LiS₂Y [I4₁/amd], (1 0 0) surface, film 10.8 angstroms in thickness
functional: DFT-r2SCAN
CBM depth below vacuum: 3.09 eV

double perovskite Ba₂CdO₆Te, (1 1 0) surface, film 8.8 angstroms in thickness
functional: r2SCAN+D3(BJ)-ATM
CBM depth below vacuum: 4.48 eV

KIO2F2 [Pca21], (100) surface, 4.1 Å film
functional: mBEEF
CBM depth below vacuum: 2.70 eV

Bi₄SeTe₅ [C2/m], (0 1 0) surface, film 4.3 angstroms in thickness
functional: DFT-HSE06
CBM depth below vacuum: 4.51 eV